InGaAl4B2P8 (space group Pm) by PBEsol -> hole effective mass (harmonic mean over directions) 0.286 m_0
tantalum disilicide (TaSi2), (0001)-oriented film, around 11 angstroms thick, outermost tantalum swapped out for molybdenum by PBE -> mean distance to the closest neighbouring atom 2.538 Å, distance between the outermost atomic planes 8.895 Å, nearest-neighbour separation between a substitutional atom and the host film 2.446 Å
Ba2CuO3 (space group Immm, No. 71) by PBE -> mean atomic volume 17.6 Å³/atom
VZn3 (1 1 1) surface (space group Pm-3m, No. 221), 4.3 Å thick film by PBEsol -> specific surface energy 1.66 J m-2
TaNbC2 (space group P-6m2, No. 187), neutral Ta-on-Nb antisite defect (Ta_Nb), 32-atom supercell, elemental reference states by PBE (remark: doubtful: it includes the strain energy of another functional's geometry) -> ΔEf -0.07 eV
4H-barium ruthenate, Sb at the Ru position (Sb_Ru), substituted fraction x = 1/8 by optB88-vdW -> N(E) within ~0.4 eV of EF 0.545 states/eV per atom
SnSi (space group P1) by PBEsol -> N(E) within ~0.4 eV of EF 0.155 states/eV per atom, enthalpy of mixing ΔH_mix with respect to pure R-3 silicon and R-3 tin 120.9 meV/atom
ZrTaNb2N4 (11-20) surface (space group P3m1, No. 156), 6.0 Å thick film by PBEsol -> mean distance to the closest neighbouring atom 2.069 Å, height difference between the highest and lowest nuclei in the film 4.634 Å, minimum nearest-neighbour distance 1.985 Å
LiCu2VS4 (space group P-42m, No. 111) by PET-OMAD-S (machine-learned potential) -> mean atomic volume 20.7 Å³/atom
Na3LiI4 (10-10) surface (space group R-3m, No. 166), 5.2 Å thick film by WC (remark: doubtful: it includes the strain energy of another functional's geometry) -> specific surface energy 0.22 J m-2
MnFeNi (space group P3m1, No. 156) by PBE -> N(E) within ~0.2 eV of EF 1.303 states/eV per atom, average band velocity magnitude at EF 2.769 10⁵ m/s
In2GaAs2Sb (1 0 0) surface (space group Imm2, No. 44), 4.3 Å thick film by PBEsol -> electron affinity (EA) 3.68 eV
Ga3AlIn2Sb6 (space group Cm, No. 8) by r2SCAN (remark: doubtful: the cells may differ in a second way, such as a distortion that only some of them made, so their differences needn't come from the stated change) -> N(E) within ~0.4 eV of EF 0.378 states/eV per atom
rocksalt lithium bromide by PBEsol -> ε∞ (isotropic average) 3.564, zero-frequency electronic refractive index (directional average) 1.888, refractive index difference ne − no 0.000 [observed: electronic permittivity = 3.22 (low temperature), refractive index = 1.784 (NaCl type, at 589 nm, 291 K)]
Na3LiH4 (space group Pm-3m, No. 221) by PBE -> bulk modulus B 25 GPa
Y2Mn2AlSb (space group Amm2) by PBEsol -> magnetization M 0.91 Bohr magnetons per atom
Ni3Sn4 (1 1 0) surface (space group C2/m, No. 12), 11.4 Å thick film by r2SCAN -> specific surface energy 1.17 J m-2
In6As5P (space group Cm) by PBEsol (remark: doubtful: it includes the strain energy of another functional's geometry) -> enthalpy of formation -0.18 eV per atom
InSc2AlO6 (space group R3, No. 146) by PBE -> mean atomic volume 11.4 Å³/atom
In3Ga4As3Sb4 (space group Cm, No. 8), neutral vacant In site (Va_In) (next to 4 As), 42 atoms per supercell by r2SCAN -> calculated occupied-unoccupied gap 0.000 eV
CaSrF4 (11-20) surface (space group R-3m, No. 166), 7.9 Å thick film by PBEsol -> mean distance to the closest neighbouring atom 2.320 Å, height difference between the highest and lowest nuclei in the film 6.053 Å, minimum nearest-neighbour distance 2.244 Å
RbKNiF6 (space group F-43m, No. 216) by rSCAN -> electron effective mass 3.10 m_0
hexagonal delafossite copper scandium oxide (11-20) surface, 8.0 Å thick film by PBEsol -> mean distance to the closest neighbouring atom 1.873 Å, height difference between the highest and lowest nuclei in the film 6.286 Å, minimum nearest-neighbour distance 1.807 Å
PbCdSSe (space group R3m), neutral Se vacancy, 28-atom cell by optB88-vdW -> calculated largest energy gap near the Fermi level 0.539 eV, calculated occupied-unoccupied gap 0.144 eV